{"formula": "the aqueous cleavage of the Ge-H bond of GeH(GeH3)2-H (a cluster model of germanium) by HO2⁻ (keeping its O-O bond)", "case": "3 further explicit waters, etchant at 1 mol/L, an alternative to the lowest path found, direct path with no adduct", "xc": "ωB97M-V/SMD//B3LYP-D4", "remark": "this method missed its lab check; ωB97M-V's barriers for Ge and SiGe are far above those from measured etch rates", "ΔG‡(25 °C, largest rise from reactants or any earlier minimum) [kJ mol⁻¹]": 134.2}
{"formula": "H2O adsorbed on Ru(0001) precovered with 11.8 O per nm²", "case": "1.02 nm² cell", "xc": "rev-vdW-DF2", "remark": "this method missed its lab check on clean surfaces; the layer rearranges into a higher form than its reference, and a lower one may exist", "adsorption energy E_ads (negative = bound) [eV]": -0.89, "change in adsorption energy relative to the clean surface (positive = weaker binding) [eV]": -0.28}
{"formula": "non-crystalline InGaZnO4 formed by cooling at 3 kelvin per picosecond", "case": "O atom (bonded to 1 In, 1 Ga and 1 Zn; to 2 In and 1 Ga without the defect; 2.01 Å from the defect) at an O vacancy holding one H (charge +1; as H on metal; the missing O was bonded to 2 In and 1 Zn; nearest metals Zn at 2.1 Å, In at 2.1 Å, In at 2.1 Å, Ga at 3.0 Å and Zn at 3.5 Å)", "xc": "r²SCAN", "remark": "such values missed their lab check; a learned potential made the glass", "¹⁷O QCC (C_Q) [MHz]": 2.72, "electric-field-gradient (EFG) asymmetry η": 0.87}
{"formula": "H-elimination step cyclo[C(CH2)CHCHCHCH]* → cyclo[C(CH)CHCHCHCH]* + H* on an Rh(211) slab", "xc": "optB88-vdW//rev-vdW-DF2", "remark": "not checked against measurements", "reaction energy at infinite separation of the adsorbed species [eV]": 0.44}